First-principles data

Compound, Space group, Functional, Result
Tb2PdCd, Fm-3m, DFT-PBE, mass per unit volume 9.24 g/cm3; electronic density of states at the Fermi level N(EF) 0.55 per eV per atom
V5S4, I4/m, DFT-PBE, mass per unit volume 4.99 g/cm3; formation energy ΔEcp relative to the most competing phases -44 meV atom⁻¹; cohesive energy per atom 5.28 eV atom⁻¹; electronic density of states at the Fermi level N(EF) 0.65 per eV per atom